Simulation summary

formula; space group; system; method; remark; result
ordered Mo0.5W0.5N; P-6m2, #187; 4 + 4 superlattice; DFT (r2SCAN); -; DOS within ~0.4 eV of EF 0.545 states/eV per atom
rock-salt ZnTe; Fm-3m, #225; -; SG4; -; DOS within ~0.4 eV of EF 0.448 states/eV per atom
NbSeS; P3m1, #156; 3 + 3 superlattice; rVV10; -; "DOS within ~0.4 eV of EF 0.746 states/eV per atom; VRH shear modulus G 24.38 GPa; Young's modulus (Voigt–Reuss–Hill average) 62.76 GPa; Poisson's ratio (Hill) 0.287"
VWIr4; P2/c; 2 + 2 superlattice; DFT (r2SCAN); -; DOS within ~0.4 eV of EF 0.859 states/eV per atom
Mg2TiVIr2Zn2; P-4m2, #115; 1 + 1 superlattice; DFT-PBEsol; -; DOS within ~0.4 eV of EF 0.606 states/eV per atom
Cr2B; I4/mcm; -; DFT (LDA); -; DOS within ~0.4 eV of EF 0.851 states/eV per atom
Ir2Ni3; I4/mmm, #139; -; rev-vdW-DF2+SOC; -; DOS within ~0.4 eV of EF 1.507 states/eV per atom
A15 Nb3Te; -; -; SCAN; -; DOS within ~0.4 eV of EF 0.489 states/eV per atom
NbSnAs; P4/nmm, #129; -; DFT-PBEsol; -; DOS within ~0.4 eV of EF 0.346 states/eV per atom
FeNi4; I4/m; -; DFT-PBEsol; -; "DOS within ~0.4 eV of EF 1.166 states/eV per atom; DOS spin polarization near EF -56.26 %; max. atomic spin moment ms 2.693 Bohr magnetons"
Cr2C; I4/mcm, #140; -; DFT (LDA); -; DOS within ~0.4 eV of EF 0.897 states/eV per atom
TaTi; P-6m2, #187; 1 + 1 superlattice; DFT (LDA); -; DOS within ~0.4 eV of EF 1.372 states/eV per atom
TiAlRu; Pmmm, #47; 1 + 1 superlattice; WC; -; DOS within ~0.4 eV of EF 0.752 states/eV per atom
Nb4Cr2IrRh; P4/mmm, #123; 1 + 1 superlattice; DFT (r2SCAN); -; DOS within ~0.4 eV of EF 0.712 states/eV per atom
TaTiIr2Rh2Zn2; P-4m2; 2 + 2 superlattice; AM05; doubtful: the average over energy may be far from the value at the Fermi level itself, and can even change the other way; DOS within ~0.4 eV of EF 0.329 states/eV per atom
Ti3Hf; P63/mmc; -; vdW-DF3-opt1; -; DOS within ~0.4 eV of EF 1.299 states/eV per atom
ZrCd6; Fm-3m, #225; -; DFT-PBEsol; -; DOS within ~0.4 eV of EF 0.844 states/eV per atom
V2CoNiSi2; P-6m2; 1 + 1 superlattice; rSCAN; -; DOS within ~0.4 eV of EF 0.930 states/eV per atom
Fe3Ni3C2; P321, #150; 1 + 1 superlattice; DFT (r2SCAN); -; "DOS within ~0.4 eV of EF 0.739 states/eV per atom; DOS spin polarization near EF -43.80 %; max. atomic spin moment ms 2.541 Bohr magnetons"
Sc4RuCo; I422, #97; -; rVV10; -; DOS within ~0.4 eV of EF 1.044 states/eV per atom
Fe3Cd; Pm-3n; -; DFT (r2SCAN); -; "DOS within ~0.4 eV of EF 0.794 states/eV per atom; DOS spin polarization near EF -61.38 %; max. atomic spin moment ms 2.922 Bohr magnetons"
Ti3Ge; Pm-3n, #223; -; DFT-PBEsol; -; DOS within ~0.4 eV of EF 1.395 states/eV per atom
PdPtAuZn; P4/mmm, #123; 2 + 2 superlattice; v2-sregTM; -; DOS within ~0.4 eV of EF 0.615 states/eV per atom
ZnAsP; R3m, #160; -; DFT-PBEsol; -; DOS within ~0.4 eV of EF 0.319 states/eV per atom
Ir2Co3Ni3; Pmn21; 2 + 2 superlattice; DFT-PBEsol; -; "DOS within ~0.4 eV of EF 1.226 states/eV per atom; DOS spin polarization near EF -28.36 %; max. atomic spin moment ms 1.737 Bohr magnetons"
Y2Co3RuGe4; P-4m2; -; DFT-PBEsol; -; "DOS within ~0.4 eV of EF 0.633 states/eV per atom; DOS spin polarization near EF 9.84 %; max. atomic spin moment ms 0.358 Bohr magnetons"
TaNbRu2Co2Al2; P-4m2, #115; 2 + 2 superlattice; LDA+SOC; -; "DOS within ~0.4 eV of EF 0.741 states/eV per atom; max. atomic spin moment ms 0.674 Bohr magnetons; magnitude of the largest atomic orbital magnetic moment 0.021 Bohr magnetons"
C15 NbCr2; Fd-3m, #227; -; revTPSS; -; DOS within ~0.4 eV of EF 1.099 states/eV per atom
CuPdSn; I4/mmm, #139; -; r²SCAN+SOC; -; DOS within ~0.4 eV of EF 0.363 states/eV per atom
TiNbC; P3m1; 1 + 1 superlattice; r²SCAN+SOC; -; DOS within ~0.4 eV of EF 0.745 states/eV per atom
OsRuAl4; P21/c; 2 + 2 superlattice; hybrid DFT (HSE06); doubtful: differences from other cells or methods may come from unequal k-meshes, smearings or other settings; DOS within ~0.4 eV of EF 0.279 states/eV per atom
Y2CrFeIn; Pmmm; 1 + 1 superlattice; DFT (r2SCAN); -; DOS within ~0.4 eV of EF 0.882 states/eV per atom